Simulation summary

ZrSe3 (zirconium triselenide) (space group P21/m), sheet, 1 layer by SevenNet-l3i5 (machine-learned potential) (remark: doubtful: it includes the strain energy of another functional's geometry) => energy of formation -1.05 eV/atom
zinc blende indium monophosphide(110) surface, 12.5 Å film by HSE06@PBE => ionization energy 5.58 eV; vs experiment: ionisation energy 5.69 eV ((110) face, photothreshold)
Ga5AsSb4 (space group Cm) by GGA-PBEsol => lowest optical phonon at the zone centre (negative if imaginary) 47.96 cm⁻¹
Cu2NiCo3(100) surface (space group C2/m), 8.3 Å film by LDA => net moment 0.86 μB/atom